Formula & Space group & Case & Method & Remark & Result \\
\hline
SiH₃Cl(a) → SiH₂Cl(a) + H(a) on Si-terminated t-MoSi₂(112) predosed to a coverage of 6.5 Br atoms/nm² & - & slab cell with a surface area of 1.24 nm² & r²SCAN+rVV10//rev-vdW-DF2 & the same calculation in rev-vdW-DF2 missed its lab check on clean surfaces' barriers; the surface itself rearranges; the layer has a lower arrangement that the search missed; the barrier may be too high, as the path starts above the reactants' lowest state; the layer rearranges into a higher form than its reference, and a lower one may exist & activation energy (Ea) relative to the adsorbed reactant state 0.93 eV \\
amorphous oxide of Ga and Zn in the atomic ratio 1:5 & - & Ga atom (bonded to 4 O; 3.88 Å from the defect) at interstitial H (charge -1; as a hydroxyl; nearest metals Zn at 2.3 Å, Zn at 2.5 Å, Zn at 2.8 Å, Zn at 3.0 Å and Zn at 3.4 Å) & LAK on r²SCAN geometries & such values missed their lab check; a learned potential made the glass; metals trap two of the electrons, and in HSE06 such forms are almost never as stable as charge +1; includes a lasting rearrangement of the glass & ⁷¹Ga quadrupolar coupling constant C_Q -6.3 MHz \\
Si vacancy near the SiO₂/Si₀.₇₅Ge₀.₂₅(110) interface (Si₀.₇₅Ge₀.₂₅ strained to Si) & - & 8.7 Å into Si₀.₇₅Ge₀.₂₅ from interface 1, local environment 3 Ge + 1 Si & HSE & one site in one model; shallow levels aren't counted & most stable defect charge state with the Fermi energy at the valence-band maximum of Si₀.₇₅Ge₀.₂₅ 0.00 e; q (EF at Si₀.₇₅Ge₀.₂₅ CBM) -2 e \\
α-cristobalite SiO₂(101) slab bearing 4.9 single silanols (≡Si-OH) per square nanometer of surface & - & band of the antisymmetric Si-O stretch of O bonded to two Si (one mode per cell) at the reacting site after the step Si-O-H* + HfCl4 → Si-O-HfCl3* + HCl (earlier: SiCl4 binds at O-H and loses Cl as HCl, then H2O replaces the grafted group's Cl with OH, releasing HCl (three times)), 1.6 nm² per periodic cell & rev-vdW-DF2 & such values missed their lab check in r2SCAN+rVV10; the product may have lower forms & ω_harm 1150 cm-1 \\
bare monoclinic ZrO2(001) & - & ordered monolayer of the alcohol C10H5F17O (R-OH → RO* + H*, R = 1H,1H,2H,2H-perfluorodecyl, H* on a surface anion), 3.73 molecules per nm², 1 per cell & BEEF-vdW on rev-vdW-DF2 geometries & this kind of calculation missed its lab check; such changes were mostly too negative; the surface may rebuild to a lower form & ΔΦ (vacuum level shift, no band bending) 0.79 eV \\
ligand-exchange pathway from PtHCl(CO)₂ + AlH₃ to PtH₂(CO)₂ + AlH₂Cl in the gas phase & - & - & r²SCAN-D4//ωB97X-D3(BJ) & not checked against measurements & 298 K reaction enthalpy -122.1 kJ mol⁻¹ \\
gaseous VH(OEt)3⁺ & - & triplet, rearranged, cation of: triethoxohydridovanadium & ωB97X-D3(BJ) & - & shortest V–H distance 2.687 Å; shortest V–O distance 1.715 Å \\
amorphous Ga-Zn oxide (Ga:Zn = 1:2) & - & Zn atom (bonded to 4 O; 3.27 Å from the defect) at an O vacancy (charge +2; the missing O was bonded to 1 Ga and 2 Zn; nearest metals Zn at 2.1 Å, Zn at 2.1 Å, Ga at 2.5 Å, Zn at 2.9 Å and Zn at 3.3 Å) & LAK on r²SCAN geometries & such values missed their lab check; a learned potential made the glass; includes a lasting rearrangement of the glass & ⁶⁷Zn C_Q 15.4 MHz \\
amorphous oxide of In and Ga in the atomic ratio 1:2 & - & O atom (neighbours Ga at 1.87 Å (which has 5 O), In at 2.10 Å (5 O), In at 2.17 Å (6 O), In at 2.47 Å (6 O)), defect-free, melt-quenched sample 5, broadened by 1 eV, energy scale aligned to the experimental peak of ZnO & r²SCAN with a full core hole & not checked against measurements; a learned potential made the glass & O K-edge absorption cross section at the 1st of 3 peaks 1.17 Mb; σ_peak (O K-edge, 2nd of 3 peaks) 0.72 Mb; peak absorption cross section σ_peak at the oxygen K edge (3rd peak out of 3) 0.47 Mb \\
hydrogen interstitial near the heterointerface of an amorphous HfO₂ film on amorphous SiO₂ & - & distance to interface 1 = 1.8 Å, in a-HfO₂, CN(O) = 1 at q = +1, CN(Hf) = 2 at q = -1 & HSE & one site in one model; a metastable level; the H stays a proton, with its electrons on the stack's own atoms; not converged with the cell's size; its depth differs with its charge; this method missed its lab check & Fermi level above the amorphous HfO₂ VBM at which charge states +1 and 0 have equal formation energy 4.88 eV; E_CBM(a-HfO₂) − ε(+1/0) 0.67 eV; Fermi level above the amorphous SiO₂ VBM at which charge states +1 and 0 have equal formation energy 5.69 eV; E_CBM(a-SiO₂) − ε(+1/0) 1.78 eV \\
β-ZrF4(100) & - & reaction Zr(acnac)3* + F* → Zr vacancy + ZrF(acnac)3(g) (acnac = 4-iminopent-2-en-2-olate) at a top Zr atom (originally bonded to 6 F), 1.54 nm² cell & r²SCAN+rVV10 & not checked against measurements; a state may be metastable; crowded by its periodic images & E_des(etch product) 3.37 eV \\
pristine (101̄0)-oriented slab of wurtzite-phase ZnO & - & surface O atom (bonded to Zn, and to W of the adsorbate; 2.0 Å above the adsorbate-free surface's top heavy atom) beside the adsorbed product of the step WF5* → WF4* + F* (earlier: WF6 dissociates at its bond to F), adsorbed at a surface density of 0.75 × 10¹⁴ per cm² & r²SCAN ΔSCF on r²SCAN+rVV10 geometries & its lab check passed, but had no case like this; the product may have lower forms & initial-state contribution to the O 1s core-level shift relative to the substrate peak 1.14 eV \\
amorphous In-Ga-Zn oxide (In:Ga:Zn = 2:1:3) & - & O atom (bonded to 1 In and 3 Zn; 3.19 Å from the defect) at interstitial H (charge +1; as a hydroxyl; nearest metals Zn at 2.2 Å, Zn at 2.4 Å, Zn at 2.4 Å, Zn at 2.5 Å and Zn at 3.2 Å) & r²SCAN & such values missed their lab check; a learned potential made the glass; includes a lasting rearrangement of the glass & electric quadrupole coupling constant C_Q of the O-17 nucleus -1.96 MHz; EFG asymmetry parameter η 0.81 \\
amorphous oxide of In and Ga in the atomic ratio 1:1 & - & O atom (bonded to 2 In and 2 Ga at 1.94 to 2.25 Å), quenched structure 8, no defects & HSE06 on r²SCAN geometries & such values missed their lab check; a learned potential made the glass; the sign means little, as η is near 1 & electric quadrupole coupling constant C_Q of the O-17 nucleus 2.63 MHz \\
wurtzite GaN & - & cadmium–cadmium complex (Cd_Ga–Cd_Ga), M_tot = 2 μ_B at q = 0, M_tot = 1 μ_B at q = -1 & r²SCAN & from an extrapolated curve; such barriers missed their lab check, and real ones can be far lower & classical h⁺ capture barrier (CCD curve crossing, q_initial = -1) 0.01 eV \\
3C-SiC & No. 216 & zinc at the silicon position, charge state -2 & HSE06 (partly with r²SCAN force constants) + T-matrix & not checked against measurements; the defect's scattering is probably a little low; a charged defect's resonance can depend on the cell's size & frequency of the lowest phonon-scattering resonance, sharp or broad, determined from scattering phase shifts 5.4 THz \\